First-principles data

DFT (PBEsol) predicts that La2Al2SeS3 [Pm] has an electron effective mass of 0.59 electron masses.
optB88-vdW gives SrAgRhH6 [F-43m] an electron effective mass of 0.59 electron masses.
SCAN+rVV10 predicts that FrYS2 [P6_3/mmc] has an electron effective mass of 0.48 electron masses.
r²SCAN+D4 predicts that AgInGa4Te4Se4 [P-42m] has an electron effective mass of 0.13 electron masses.
HSE06 hybrid DFT predicts that PdTl2Br6 [Fm-3m] has an electron effective mass of 0.45 electron masses.
r2SCAN meta-GGA gives CsInBr2 [R-3m] an electron effective mass of 0.48 electron masses.
DFT (PBEsol) gives Cu2InBSe4 [I-4] an electron effective mass of 0.08 electron masses.
r2SCAN meta-GGA predicts that RbNaCaH4 [I4mm] has an electron effective mass of 0.94 electron masses.
DFT (PBEsol) gives LaHfNbO6 [P-31c] (remark: doubtful) an electron effective mass of 2.78 electron masses.
r2SCAN meta-GGA gives RbKS [F-43m] an electron effective mass of 0.37 electron masses.
r2SCAN meta-GGA gives In2Ga2AsP2Sb [P2] (remark: doubtful: the gap is so narrow that the bands may be inverted) an electron effective mass of 0.04 electron masses.
r2SCAN meta-GGA gives Na6AsPS8 [Pm] (remark: doubtful) an electron effective mass of 2.08 electron masses.
MS1 predicts that Cs2PdS2 [Immm] (remark: doubtful) has an electron effective mass of 1.44 electron masses.
DFT-LDA gives Ag4ICl3 [Pm-3m] an electron effective mass of 0.23 electron masses.
DFT (PBEsol) gives K5H4F [C2/m] (remark: doubtful) an electron effective mass of 0.66 electron masses.
TASK gives Mg2CdHgTe4 [P3m1] an electron effective mass of 0.14 electron masses.